Computed values

Within HSE06 hybrid DFT, Fr1 La1 O2 [#166] is found to have a calculated E_gap of 3.82 eV. B1 Cu1 Mg1 O3 [#11] was studied in r2SCAN+rVV10, where its enthalpy of formation equals -2.21 eV atom⁻¹. F1 Na1 O2 Se1 [#9] was studied in r2SCAN, of the electrons alone, at long wavelengths, where its optical index n equals 1.629 and its birefringence Δn equals 0.096. Within r2SCAN, of the electrons alone, As1 Sr1 Tl1 [#62] is found to have a birefringence Δn of 0.372 and an optical index n of 3.602. Within r2SCAN meta-GGA, Pd4 Pt1 Se1 Zn1 [#123] is found to have a solar absorptance of a flat surface of 34 %, a −ε′/ε″ (633 nm) of 0.56, a reflectance at 633 nm of 67 %, a visible light transmittance of a film 10 nm thick of 23 %, a ΔR between polarizations at 633 nm of 2 points and a mean imaginary relative permittivity ε″ due to interband transitions in the 800–2500 nm range of 62.7. rock-salt LaO [Fm-3m] was studied in DFT (PBEsol), where its electron-phonon resistivity at room temperature along the direction of highest conductivity equals 15.34 μΩ cm, its ratio of the largest to the smallest principal resistivity equals 1.00, its phonon-limited electrical resistivity at 77 K from the Ziman formula equals 1.98 μΩ cm, its phonon-limited TCR at room temperature equals 0.38 % per K, its Drude scattering time τ at room temperature equals 7.1 fs and its Drude plasma frequency ω_p from PBEsol equals 6.72 eV. Within r2SCAN meta-GGA, C2 Ir1 Y1 [#129] is found to have a cell volume per atom of 13.1 Å3/atom. Lu1 Nb1 O6 Ti1 [#44] was studied in HSE06 hybrid DFT (remark: without LO-TO splitting), where its maximum zone-center phonon frequency (no LO-TO splitting) equals 708 cm⁻¹.